Simulation summary

NpNa₄O₅ [No. 87] by DFT (r2SCAN) → Np–O nearest-neighbor distance 2.00 Å, Na–O nearest-neighbor distance 2.33 Å
GaTeCl [No. 58], holes in the valence band by HSE06+SOC → max. power factor/τ (T = 300 K) 3.9 ×10¹⁰ W/(m K² s), max. power factor/τ (T = 600 K) 10 ×10¹⁰ W/(m K² s), max. power factor/τ (T = 900 K) 18 ×10¹⁰ W/(m K² s)